Calculated properties

crystal & space group & system & functional & result \\
\hline
PtTe & R$\bar{3}$m & atomically thin sheet, N = 2 layers & PBE+D3(BJ) & work function φ 4.56 eV \\
GaAlO$_{3}$ & Cm & Ti$_{\mathrm{Ga}}$ (4-fold site), 1/6 substitution & DFT (PBEsol) & cell parameter a 12.00 Å; length of lattice vector b 2.976 Å; c 5.810 Å; mean dopant-site bond length (CN = 4) 1.895 Å; change in average atomic volume 0.625 % \\
ordered W$_{0.5}$Mo$_{0.5}$Si$_{2}$ & C2/m & (100) surface plane, film thickness 11.7 Å & DFT (PBEsol) & work function φ 4.49 eV \\
ordered Sc$_{0.5}$In$_{0.5}$N & I4$_{1}$/amd & - & DFT (PBEsol) & E$_{f}$ -0.92 eV/atom \\